First-principles data

r2SCAN+rVV10 run on shorted FeCAP made of (111)-oriented Pca21 Hf0.5Zr0.5O2 and Ru(0001) electrodes, 6 cation planes thick, ordered alloy, hcp Ru strained to fit the film, abrupt single-domain model, polarization counted from cubic fluorite, with 1/4 O added for each outermost cation at its top interface, polarized away from the top interface, at the interface that the polarization points toward (remark: not checked against measurements) finished: areal density of contacts from the film's Hf to the electrode's Ru = 13.3 per nm², shortest length of contacts from the film's Hf to the electrode's Ru = 2.98 Å, mean length of contacts from the film's Hf to the electrode's Ru = 3.29 Å